Computed values

When BaPtSi3 [I4mm, #107] is calculated with DFT (r2SCAN), the density of states within about 0.2 eV of the Fermi energy is 0.328 states/eV per atom.

We ran r²SCAN+SOC on the C40 tantalum disilicide(0001) surface (6.6 Å thick film) and found that its density of states within about 0.2 eV of the Fermi energy is 0.787 states/eV per atom.

When the fcc titanium(110) surface (14.3 Å thick film) is calculated with WC, the density of states within about 0.2 eV of the Fermi energy is 1.614 states/eV per atom.

When MnFeCo2 [Immm, #71] is calculated with DFT (PBEsol), the density of states within about 0.2 eV of the Fermi energy is 1.040 states/eV per atom, the ⟨vF⟩ is 2.759 10⁵ m/s, the spin polarisation in the vicinity of the Fermi level is -5.86 % and the largest on-site spin moment is 2.709 μB.

We ran DFT (r2SCAN) on the (001) surface of TiMo2 [Fmmm] (6.6 Å film) and found that its density of states within about 0.2 eV of the Fermi energy is 1.086 states/eV per atom.

When the ScSn3(0001) surface [P6_3/mmc, #194] (5.6 Å thick film) is calculated with vdW-DF-cx (remark: doubtful), the density of states within about 0.2 eV of the Fermi energy is 0.548 states/eV per atom.

We ran rVV10 on HfSnSe2Te2 [P2/m, #10] and found that its density of states within about 0.2 eV of the Fermi energy is 0.429 states/eV per atom.

We ran DFT (r2SCAN) on the WMo2(10-10) surface [P-3m1, #164] (7.6 Å thick film) and found that its density of states within about 0.2 eV of the Fermi energy is 0.767 states/eV per atom.

When PbO-type iron(II) telluride is calculated with DFT-LDA, the density of states within about 0.2 eV of the Fermi energy is 0.874 states/eV per atom, the ⟨vF⟩ is 2.576 10⁵ m/s, the spin polarisation in the vicinity of the Fermi level is -6.62 % and the largest on-site spin moment is 1.866 μB. In the lab, FeTe (P4/nmm) shows an ordered moment of 2 μB (for Fe, approximate, slightly off-stoichiometric).

We ran rVV10 on the ZnPbNP(11-20) surface [P3m1, #156] (5.7 Å thick film) (remark: doubtful) and found that its density of states within about 0.2 eV of the Fermi energy is 0.274 states/eV per atom.

When the (101) surface of SrFe2As2 [I4/mmm] (11.3 Å film) is calculated with DFT (PBE) (remark: doubtful), the density of states within about 0.2 eV of the Fermi energy is 1.140 states/eV per atom.

When an atomically thin sheet of TaSnS4 [P2/m, #10] (layer number N = 1) is calculated with PBE+D3(BJ), the density of states within about 0.2 eV of the Fermi energy is 0.427 states/eV per atom.

We ran DFT (PBEsol) on the (001) surface of IrO2 [P42/mnm] (7.9 Å film) and found that its density of states within about 0.2 eV of the Fermi energy is 0.847 states/eV per atom.

We ran DFT (PBEsol) on the delta-AuSn(10-10) surface (18.8 Å thick film) (remark: doubtful) and found that its density of states within about 0.2 eV of the Fermi energy is 0.349 states/eV per atom.

We ran DFT (PBEsol) on the Ru3Ag(110) surface [P4/mmm, #123] (7.6 Å thick film) (remark: doubtful) and found that its density of states within about 0.2 eV of the Fermi energy is 1.066 states/eV per atom.

We ran r²SCAN+D3(BJ)-ATM+SOC on an atomically thin sheet of SbNbS4 [P2/m, #10] (3-layer) and found that its density of states within about 0.2 eV of the Fermi energy is 0.168 states/eV per atom.